Calculated properties

When a zinc atom occupying a boron lattice site in boron nitride in F-43m (charge 0, spin 1/2, about C3v symmetry, nucleus: B with 4 N at 1.56 to 1.57 Å, 2.78 Å from the atom with the most spin, mean of 3 alike) is calculated with r²SCAN on HSE06 geometries (remark: in a test radical the isotropic part was over 25% off the all-electron value), the isotropic hyperfine parameter a for ¹¹B is -4.20 MHz and the b(¹¹B) (A∥ = a + 2b) is 0.44 MHz.